First-principles data

[GGA-PBEsol] RuTiP2O8 in Amm2, orthorhombic: volume = 14.7 A^3/atom